Simulation summary

Calculations on ordered InTe$_{0.5}$S$_{0.5}$ (Pmn2$_1$) with PET-MAD-S 1.6 (machine-learned potential) (remark: doubtful: it relaxed to a cell whose proportions differ from the given one's by over 8%) yield a minimum optical phonon frequency ω$_{min}$ at the Γ point (imaginary modes negative) of 32.92 cm^-1.
Calculations on Na$_2$CN$_2$ (100) (C2/m) (7.1 Å thick) with r2SCAN yield an E$_{vac}$ − E$_{VBM}$ of 4.1 eV.
With GFN1-xTB (tight binding), we obtain for In$_3$Ga$_4$PAs$_6$ (Cm) a bulk modulus B of 62 GPa.
With MACE-MPA-0 (machine-learned potential), we obtain for ThCr2Si2-type SrCo$_2$Si$_2$ a V/N of 17 Å^3/atom.
With HSE06, we obtain for As at the P position (As$_\text{P}$) in Ba$_2$ScP$_2$ (C2/c) (1 out of 12) a substitution energy E$_{sub}$ of -0.1 eV.
Calculations on SbAs$_3$N$_4$O$_4$ (P1) with r2SCAN yield a Debye temperature Θ$_D$ from the average sound velocity of 310.0 K.
Calculations on Fe substituting for Rh (next to 2 Cu, 6 Mg and 6 Rh) in Mg5Rh6Cu (C2/m) (1 in 12) with PBEsol yield a substitution energy E$_{sub}$ of 0.7 eV.
Calculations on Ba$_2$SrAl$_2$As$_4$ (010) (C2/m) (8.3 Å thick) with HSE06 yield a surface energy of 0.8 J m-2.
With LDA, we obtain for a neutral Ga antisite on the Y site (Ga$_\text{Y}$) in Y$_2$IrNi$_3$Ga$_4$ (P$\bar{4}$m2) (30-atom supercell) a N(E) within ~0.4 eV of E$_F$ of 0.530 states/eV per atom.
With r2SCAN+rVV10, we obtain for a neutral Cu antisite on the Mo site (Cu$_\text{Mo}$) (next to 9 Al and 3 Cu) in Mo$_2$CuAl$_9$ (P312) (36-atom supercell) a N(E) within ~0.4 eV of E$_F$ of 0.318 states/eV per atom.
With LDA, we obtain for Bi at the vanadium position (Bi$_\text{V}$) in a sheet of TiV$_2$Se$_6$ (1 out of 6) a vacuum work function of 5.4 eV.
Calculations on ZrBr$_2$ (10$\bar{1}$1) (R$\bar{3}$) (14.5 Å thick) with HSE06 yield a calculated smallest valence-to-conduction band gap at the same k-point of 0.722 eV.